compound; functional; remark; result
trigonal SnSe₂(0001) contacted by hexagonal Hf(0001); r²SCAN+rVV10 with HSE06 band edges; this method failed a lab check: a barrier's change between two metals on one substrate; "barrier height ΦBn 0.37 eV; barrier height ΦBp 0.90 eV"
Im-3m Ra(111) on Pmn21 Cu2HgSiS4(010); r²SCAN+rVV10; -; "minimum atom–atom distance between film and substrate 2.97 Å; dipole-induced potential shift at the interface -2.98 eV"
MAX-phase V₂GaC(101̄0)/cubic ScNiSb(110) interface; r²SCAN+rVV10; this method failed a lab check: work of separation; ideal work of separation (W_sep) 1.71 J m⁻²
interface of LaScO₃ with KNb₀.₅Sb₀.₅O₃ on a (001) KTaO₃ substrate; a dielectric-dependent hybrid with spin–orbit coupling; this method failed a lab check: barrier for electrons; conduction band lineup (KNb₀.₅Sb₀.₅O₃ measured from LaScO₃) -2.043 eV
Pb(111) on Si2N2O(110) (sinoite structure); r²SCAN+rVV10 with HSE06 band edges; -; barrier height ΦBn 4.16 eV
tetragonal CuInS₂(110)/tetragonal Ga₂AsP(100) [zincblende (110)] interface; r²SCAN+rVV10; -; "ideal work of adhesion 1.65 J m⁻²; d_min across the interface 2.24 Å; dipole-induced energy shift at the interface 0.04 eV"
cubic ZnS(110) contacted by hexagonal Tc(101̄1); r²SCAN+rVV10 with HSE06 band edges; this method failed a lab check: a barrier's change between two metals on one substrate; "barrier height ΦBn 0.80 eV; barrier height ΦBp 2.61 eV"
La₂SiO₅(100)–Mo(110) interface; r²SCAN+rVV10; this method failed a lab check: a work of adhesion's change between two substrates; "separation work 1.37 J m⁻²; adhesion energy Wad (capped at twice the metal's surface energy) 1.37 J m⁻²; equilibrium contact angle 126 °"